Computed values

crystal; case; functional; remark; result
reaction Ru(C2H5)Cp(CO)2* → Ru(C2H5)Cp(CO)* + CO* on Ru(0001) precovered with 7.5 CO per nm²; lateral cell area: 1.59 nm²; optB88-vdW//rev-vdW-DF2; the same calculation in rev-vdW-DF2 missed its lab check on clean surfaces' barriers; "activation energy from the adsorbed reactant 0.37 eV; transition-state energy referenced to the vapour-phase reactant -1.92 eV; transition-state destabilisation relative to the clean surface, both energies referenced to the gas (positive = less stable) 0.67 eV"
the reaction Ir(CH2CHCH2)(CO)3* → Ir(CH2CCH2)(CO)3* + H* on Ir(211) precovered with 7.7 O per nm²; 1.82 nm² cell; r2SCAN+rVV10//rev-vdW-DF2; "the same calculation in rev-vdW-DF2 missed its lab check on clean surfaces' barriers; an adsorbed state may be short-lived; it may split as it lands; the barrier may be too high, as the path starts above the reactants' lowest state"; activation energy from the adsorbed reactant 0.66 eV
reaction Rh(acac)3* → Rh(acac)2* + acac* on Rh(211) precovered with 5.6 NH per nm²; 1.78 nm² cell, acac: acetylacetonate; r2SCAN+rVV10//rev-vdW-DF2; "the same calculation in rev-vdW-DF2 missed its lab check on clean surfaces' barriers; DFT didn't follow the whole path; the slab's lower magnetic state isn't used"; activation energy from the adsorbed reactant 1.15 eV
RuCl2(CO)* → RuCl(CO)* + Cl* on Al/Ru-terminated RuAl(110); -; RPBE//rev-vdW-DF2; -; activation energy from the adsorbed reactant 0.13 eV
the reaction CHCHCC* → C2H2* + C2* on Si/Ti-terminated C54-TiSi2(131) (axes a < b < c); -; RPBE//rev-vdW-DF2; -; activation energy from the adsorbed reactant 1.88 eV
the reaction Mo(CO)2* → Mo(CO)* + CO* on Mo(110) precovered with 11.6 C per nm²; 1.12 nm² cell; rev-vdW-DF2; "this method missed its lab check on clean surfaces' barriers; the surface itself rearranges; the layer rearranges into a lower form than its reference; the layer has a lower arrangement that the search missed; counts from the reactant's rearranged layer; the search may have missed a lower arrangement of the layer; may include a further rebuilding of the surface"; "activation energy from the adsorbed reactant 1.27 eV; Ea of the reverse step, with the products adsorbed apart as the reference 0.78 eV"